First-principles data

formula; space group; functional; result
CsNpO6Pu; C2/m; r2SCAN+U; "minimum neptunium–oxygen bond distance d_min 1.96 Å; minimum plutonium–oxygen bond distance d_min 2.08 Å; minimum cesium–oxygen bond distance d_min 3.35 Å"
BCr2; Fddd; r2SCAN meta-GGA; "B–B nearest-neighbor distance 2.12 Å; minimum chromium–boron bond distance d_min 2.19 Å"
C8H18Cu3N12O6S2; P-1; r2SCAN+rVV10; "minimum carbon–hydrogen bond distance d_min 1.09 Å; N–N nearest-neighbor distance 1.14 Å; minimum carbon–oxygen bond distance d_min 1.26 Å; minimum oxygen–sulfur bond distance d_min 1.53 Å; minimum copper–oxygen bond distance d_min 1.93 Å"
Os2PuSi2; I4/mmm; r2SCAN meta-GGA; "minimum osmium–silicon bond distance d_min 2.39 Å; minimum plutonium–silicon bond distance d_min 3.20 Å"
La6Ru3Te; P21/m; r2SCAN meta-GGA; "minimum lanthanum–ruthenium bond distance d_min 2.60 Å; minimum lanthanum–tellurium bond distance d_min 3.38 Å"
Au3GaY; Pnma; r2SCAN meta-GGA; "minimum gold–gallium bond distance d_min 2.49 Å; Au–Au nearest-neighbor distance 2.74 Å; minimum yttrium–gold bond distance d_min 3.00 Å"
PoRb2Se4; C2/m; r2SCAN+rVV10; "Se–Se nearest-neighbor distance 2.39 Å; minimum polonium–selenium bond distance d_min 2.90 Å; minimum rubidium–selenium bond distance d_min 3.48 Å"
La2SiAt2; P-3m1; r2SCAN+rVV10; "minimum lanthanum–silicon bond distance d_min 3.08 Å; minimum lanthanum–astatine bond distance d_min 3.39 Å"
EuNpO4; R-3m; r2SCAN meta-GGA; "minimum neptunium–oxygen bond distance d_min 2.08 Å; minimum europium–oxygen bond distance d_min 2.39 Å"
Ba5Ca; Cmmm; r2SCAN meta-GGA; "minimum barium–calcium bond distance d_min 4.20 Å; Ba–Ba nearest-neighbor distance 4.29 Å"
MgRuAs; P-62m; r2SCAN meta-GGA; "minimum ruthenium–arsenic bond distance d_min 2.47 Å; minimum magnesium–arsenic bond distance d_min 2.69 Å"
melilite-type Be2GeHo2O7; -; r2SCAN meta-GGA; "minimum beryllium–oxygen bond distance d_min 1.56 Å; minimum germanium–oxygen bond distance d_min 1.74 Å; minimum holmium–oxygen bond distance d_min 2.24 Å"
La2Pd7In12; P-6; r2SCAN meta-GGA; "minimum palladium–indium bond distance d_min 2.66 Å; minimum lanthanum–palladium bond distance d_min 3.40 Å; minimum lanthanum–indium bond distance d_min 3.42 Å"
Ge2Ru; C2/m; r2SCAN meta-GGA; "Ge–Ge nearest-neighbor distance 2.41 Å; minimum ruthenium–germanium bond distance d_min 2.48 Å"
AsPSb2Sc4; P2/m; r2SCAN meta-GGA; "minimum scandium–phosphorus bond distance d_min 2.71 Å; minimum scandium–arsenic bond distance d_min 2.74 Å; minimum scandium–antimony bond distance d_min 2.90 Å"
EuFe2P2; I4/mmm; r2SCAN meta-GGA; "minimum iron–phosphorus bond distance d_min 2.27 Å; minimum europium–phosphorus bond distance d_min 3.15 Å"
RaSe3; P-421m; r2SCAN+rVV10; "Se–Se nearest-neighbor distance 2.38 Å; minimum radium–selenium bond distance d_min 3.43 Å"
La2AuZnSi2; P-6m2; r2SCAN meta-GGA; "minimum gold–silicon bond distance d_min 2.47 Å; minimum zinc–silicon bond distance d_min 2.47 Å; minimum lanthanum–gold bond distance d_min 3.28 Å"
At5CuLi4; R3m; r2SCAN+rVV10; "minimum copper–astatine bond distance d_min 2.71 Å; minimum lithium–astatine bond distance d_min 2.81 Å"
Ag6SnSr2; P-3m1; r2SCAN meta-GGA; "Ag–Ag nearest-neighbor distance 2.80 Å; minimum silver–tin bond distance d_min 2.90 Å; minimum strontium–silver bond distance d_min 3.28 Å"
Hf3N8TaY3; R-3m; r2SCAN meta-GGA; "minimum tantalum–nitrogen bond distance d_min 2.13 Å; minimum hafnium–nitrogen bond distance d_min 2.24 Å; minimum yttrium–nitrogen bond distance d_min 2.40 Å"
Al3RhSn2Y3; P-62m; r2SCAN meta-GGA; "minimum rhodium–aluminum bond distance d_min 2.69 Å; minimum yttrium–rhodium bond distance d_min 2.86 Å; minimum aluminum–tin bond distance d_min 2.91 Å"
Sn2BiTe; I41/amd; r2SCAN+rVV10; "minimum tin–bismuth bond distance d_min 3.13 Å; minimum tin–tellurium bond distance d_min 3.13 Å"
CaGaSr; Pnma; r2SCAN meta-GGA; "minimum calcium–gallium bond distance d_min 3.17 Å; minimum strontium–gallium bond distance d_min 3.28 Å"